DD-r²SCAN predicts that the tungsten vacancy in 2H-S2W (P63/mmc, hexagonal) (M_tot = 1 μ_B at q = -1, M_tot = 2 μ_B at q = -2) (remark: the spin is unsure; an unsure charge correction; such values missed their lab check) has an E_rel (q = -1, from the q = -2 geometry) of 0.06 eV, a Huang–Rhys factor in charge state -1, starting from the geometry of charge state -2 of 3.1, an effective phonon energy ħΩ in charge state -1, along the -1/-2 configuration coordinate of 19 meV, an E_rel (q = -2, from the q = -1 geometry) of 0.05 eV, a Huang–Rhys factor in charge state -2, starting from the geometry of charge state -1 of 2.9 and an effective phonon energy ħΩ in charge state -2, along the -1/-2 configuration coordinate of 18 meV.
HSE06 on r²SCAN geometries predicts that a Ga atom (bonded to 4 O at 1.80 to 1.89 Å) in amorphous oxide of In and Ga in the atomic ratio 1:5 (sample 8, generated by quenching, no defect introduced) (remark: such values missed their lab check; a learned potential made the glass) has a ⁷¹Ga QCC (C_Q) of -20.2 MHz.
HISS predicts that S on O's site next to interstitial H in alpha-quartz SiO2 (P3221) (net spin 1 μB at charge 0 and 0 μB at charge -1, in a metastable form at charge 0) (remark: one charge is never the lowest (negative U); this method missed its lab check) has a (0/−1) acceptor level above the valence band of 4.87 eV and a (0/−1) acceptor level below the conduction band of 4.10 eV.
r²SCAN+rVV10 predicts that a freestanding (111)-oriented nonpolar Pbcn Hf0.5Zr0.5O2 thin film with a thickness of 5 cation layers (indexing cell 4.9 × 5.7 × 5.2 Å, alternate-plane Hf/Zr order, substitution per face: 2 × (2 F for one O) per 48 Å²) (remark: not checked against measurements) has a surface energy (mean of both faces, relative to the crystal and free HF and H2O at 0 K) of -0.11 J/m², a ΔE vs. bulk m-phase (P21/c) and free HF and H2O at 0 K of 98.8 meV per cation, a relative energy of the parent bulk polymorph, referenced to bulk monoclinic P21/c of 131.9 meV per cation and a vacuum-level difference ΔE_vac between the two sides (absolute value) of 0.06 eV.
LDA on PBEsol geometries gives Ga randomly substituted for Ru in Ru (P63/mmc, hexagonal) (c = 3.1/100 per lattice site) a N(E_F) of 0.81 states/(eV atom).
PBE0-D3(BJ)/SMD//B3LYP-D4 predicts that the wet-etch step in which liquid water breaks the Si-H bond of the silicon model cluster Si(SiH3)3-H (1 extra explicit H2O, pure water with no added etchant, direct, adduct-free) (remark: this method missed its lab check) has a complexation free energy at 25 °C (reactant complex minus separated reactants) of 19.2 kJ/mol, a transition-state Gibbs energy with respect to the separated reactants at 25 °C (Si-O bond forming, Si-H bond breaking, 2 hydrogen transfers) of 163.4 kJ/mol and a Gibbs free energy of the product complex relative to the separated reactants at 25 °C of -14.1 kJ/mol.
DFT (PBEsol) predicts that Mo substituting for Si at the coincidence interface of tetragonal WSi2(110) with Ti-terminated TiN(111) (one solute atom per 0.71 nm², matched at 4:9 surface cells, rotated by 0.2°, TiN strained by 1.2% and 0.4%) (remark: the same calculation in r2SCAN missed its lab check; an idealized interface, with no sites tried inside the TiN; the conductor would break within itself first) has a Rice-Wang change in work of separation per solute atom, solute on the TiN fracture surface (negative if embrittling) of 2.54 eV.
r²SCAN+rVV10 on rescaled r²SCAN geometries gives B trapped at a vacancy in Nb (Im-3m) (B next to 11 Nb, including the vacancy's formation, B taken from B2H6 with release of H2) (remark: not checked against measurements) a solution energy without ZPE correction of 1.43 eV and an impurity solution energy after r2SCAN zero-point correction of 1.02 eV.
HSE06 ΔSCF on r²SCAN+rVV10 geometries gives an F atom (bonded to Xe; accepting an H bond from O) of intact adsorbed XeF2 on anatase TiO2(001) hydroxylated to 4.7 terminal OH groups/nm² (surface coverage 0.78 nm⁻²) (remark: not checked against measurements; the real surface's full reconstruction is left out; at best metastable, as a reacted form is lower; less sure, as electrons probably drifted into a level that the hole pulls down) a F 1s binding energy shift relative to F bonded to Xe in gas-phase XeF2 of -0.54 eV.
r2SCAN meta-GGA predicts that an In atom (bonded to 6 O; to 5 O without the defect; 3.56 Å from the defect) at interstitial H (charge -1; as a hydroxyl; nearest metals Ga at 2.3 Å, In at 2.5 Å, In at 2.5 Å, In at 2.8 Å and Ga at 3.1 Å) in amorphous oxide of In and Ga in the atomic ratio 1:2 (remark: not checked against measurements; a learned potential made the glass; metals trap two of the electrons, and in HSE06 such forms are almost never as stable as charge +1; includes a lasting rearrangement of the glass; without the cell's charged background, about 0.2 eV higher per unit of positive charge; with the core hole its sign may differ) has an initial-state indium 1s core-electron binding energy minus its mean value in the film without defects of -0.33 eV and a ΔE_B(In 1s, initial state) with respect to the same site in the defect-free cell of 0.12 eV.
ωB97M-V/C-PCM//B3LYP-D4 predicts that HF-induced Si–Si bond scission in the silicon model cluster Si(SiH3)(OH)2–SiH3 in the aqueous phase (1 M etchant, no further explicit water, direct path not via an adduct) (remark: this method missed its lab check; the change with temperature is unreliable) has a base-10 logarithm of the per-bond Eyring rate in s⁻¹ at 80 °C and an etchant concentration of 1 mol L⁻¹ of -10.9.
RPBE//rev-vdW-DF2 predicts that SiH3SiH2 on acac-precovered Mo(321) (1.8 acac/nm²) (1.67 nm² cell, acac: acetylacetonate) (remark: the same calculation in rev-vdW-DF2 missed its lab check on clean surfaces; an adsorbate has partly split; an adsorbed state may be short-lived; the layer has a lower arrangement that the search missed) has a formation energy (reference species: SiH4(g), H2(g)) of -1.04 eV.
DFT (PBEsol) gives Au solute atom at the Σ3 (112) symmetric tilt grain boundary about [1-10] in fcc Cu (Γ = 1/0.63 atoms/nm²) (remark: only its sign in r2SCAN was checked against measurements) a Rice-Wang embrittlement energy per solute atom, signed negative for embrittlers and positive for cohesion enhancers, solute not redistributed after cleavage of -0.26 eV.
r²SCAN+rVV10 predicts that a shorted capacitor of polar (Pca21) Hf0.5Zr0.5O2 (001) between O-ended RuO2(100) electrodes (8 cation planes thick, ordered alloy, rutile RuO2 strained to fit the film, abrupt single-domain model, polarization counted from cubic fluorite, with 1/2 O removed and 1/2 F added for each outermost cation at its top interface, polarized toward the top interface, at the interface that the polarization points away from) (remark: not checked against measurements; an electrode reconstructed; the film reconstructed here) has a distance between the film's outermost cation plane and the first electrode plane of 1.70 Å, an interface-plane rumpling on the electrode side of 0.40 Å, a Q_Bader/A of the electrode's nearer half of -0.82 e/nm², an average net Bader charge of the outermost O in the film of -1.05 e and a z(outermost O) − z(outermost cations) in the film (z pointing outward) of 1.53 Å.
r²SCAN+rVV10 predicts that interstitial Mo in Ge4SeS3 (P-1) (an ordered alloy) (remark: the spin is unsure; a lower state may be missing) has a number of unpaired electrons (q = +4) of 2, a number of unpaired electrons (q = +2) of 0.0, a number of unpaired electrons (q = 0) of 0.0, a number of unpaired electrons (q = -2) of 0.0, a number of unpaired electrons (q = -4) of 0.0 and a μ_Mo in the PAW sphere at defect charge state q = +4 of 1.51 μB.
HSE06 on r²SCAN+rVV10 geometries predicts that wurtzite-type GaN with calcium substituted on 4.17% and tin on 4.17% of the cation sites (stress-free, single Ga44Ca2Sn2N48 special quasirandom structure, lowest-barrier path found without constraints for polarization reversal in 48 formula units) (remark: not checked against measurements) has a ferroelectric switching energy barrier of 99.5 meV per formula unit.